Calculated properties

Formula	Space group	Case	Theory	Remark	Result
tetragonal La2CoAl8	P4/mmm, tetragonal	-	SOGGA11	-	electronic DOS in a window of about ±0.4 eV centered on the Fermi energy 0.362 states/eV per atom
cubic Sc3MgO	Pm-3m, cubic	-	HSE	-	Poisson's ratio (Voigt–Reuss–Hill average) 0.194; longitudinal acoustic velocity (polycrystalline average) 7.536 km/s; transverse acoustic velocity vT in polycrystalline form 4.645 km/s; θD from the mean sound velocity 582.9 K
tetragonal Ca3Mg2Ag	P4/mmm, tetragonal	neutral missing Ca atom (13-fold site), 24-atom supercell, referenced to the pure elements	GGA-PBEsol	-	defect formation energy 1.02 eV
orthorhombic BiAlO3	Pcca, orthorhombic	(0 0 1) surface plane, slab thickness = 19.6 Å	SOGGA	-	EA 3.53 eV
orthorhombic Sc3Ir2Cu	Cmmm, orthorhombic	neutral missing Ir atom, 24 atoms/cell	r²SCAN+SOC	-	electronic DOS in a window of about ±0.4 eV centered on the Fermi energy 0.530 states/eV per atom
Ca6SnO8	Fm-3m	H substituting for O (6-fold site), 1 in 16	MACE-MPA-0 (machine-learned potential)	-	energy of substitution 5.48 eV
tetragonal TiAl2	I4/mmm, tetragonal	neutral Ti antisite on the Al site, titanium-rich, 27 atoms/cell	rSCAN	doubtful: it includes the strain energy of another functional's geometry	defect formation energy -0.92 eV
tetragonal Ba2Cu3NiP8	P-4m2, tetragonal	-	LDA	doubtful: it includes the strain energy of another functional's geometry	E_mix (ref. BaNi2P4 and BaCu2P4, both I4/mmm) -15.59 meV/atom
monoclinic HgPb2Br4	C2/m, monoclinic	(1 1 0) surface plane, slab thickness = 12.7 Å	r²SCAN	-	ionization energy 6.13 eV
Au2Zn2In	I4/mmm	neutral Au-on-Zn antisite, 25-atom cell, from the pure elements	r²SCAN+SOC	doubtful: it includes the strain energy of another functional's geometry	defect formation energy 0.23 eV
tetragonal MgLaZnIn2	I-4m2, tetragonal	(1 0 0) surface plane, slab thickness = 4.5 Å	GGA-PBEsol	-	surface energy σ 0.95 J/m^2
orthorhombic LaPS	Pnma, orthorhombic	-	r²SCAN	-	ΔHf -1.91 eV/atom
orthorhombic RuIr5	Cmmm, orthorhombic	(1 0 0) surface plane, slab thickness = 3.8 Å	r²SCAN	-	surface energy σ 3.22 J/m^2
trigonal TaW2N3	P3m1, trigonal	O substituting for N (site 3 of 6), site fraction 1/24	r²SCAN	-	electronic DOS in a window of about ±0.4 eV centered on the Fermi energy 0.591 states/eV per atom
monoclinic V3W6Cr2	C2/m, monoclinic	(1 1 0) surface plane, slab thickness = 8.5 Å	r²SCAN+rVV10	-	electronic DOS in a window of about ±0.2 eV centered on the Fermi energy 0.764 states/eV per atom
Y3ScIr4	P4/mmm	(110) surface, 6.9 Å film	GGA-PBEsol	doubtful	electronic DOS in a window of about ±0.2 eV centered on the Fermi energy 0.678 states/eV per atom
orthorhombic WMoIrAg	Pmm2, orthorhombic	(0 1 0) surface plane, slab thickness = 15.7 Å	GGA-PBEsol	-	E_vac − EF 5.04 eV
orthorhombic Ag6NiRh2Au3	Cmmm, orthorhombic	-	AM05	-	calculated E_gap 0.00 eV
Cu2HgGeTeS3	Cm	-	HSE12	-	strong-absorption edge at α = 10 × 10⁴ cm⁻¹ 2.076 eV; spectral reflectance at 589 nm 29.81 %; real refractive index (589 nm) 3.326; extinction coefficient at 589 nm 0.489; real refractive index (193 nm) 2.218; extinction coefficient at 193 nm 1.728
monoclinic ordered CsBr0.6I0.4	C2/m, monoclinic	neutral I self-interstitial, 30 atoms/cell	r²SCAN+D3(BJ)-ATM	-	net magnetic moment of the simulation cell (spin only) 1 Bohr magnetons; maximum local spin moment 0.443 Bohr magnetons
triclinic InSb2Se	P-1, triclinic	(0 1 0) surface plane, slab thickness = 13.9 Å	HSE	-	surface energy σ 0.02 J/m^2
Ba4SiGe	R-3m	(11-20) surface, 5.5 Å film	SevenNet-l3i5 (machine-learned potential)	-	surface energy σ 0.15 J/m^2
Co2V2O7	C2/m	(010) surface, 8.5 Å film	HSE	-	EA 3.84 eV
rhombohedral NiSeS	R-3m, rhombohedral	-	rVV10	-	V/N 17.9 Å³/atom